Crystal	Case	Theory	Electronic energy of the S = 2 state relative to the S = 1 state [eV]
gaseous Co(tBu-dad)2⁺	triplet, cation of: bis(1,4-di-tert-butyl-1,4-diazabutadiene)cobalt	PBE0-D3(BJ)//ωB97X-D3(BJ)	0.35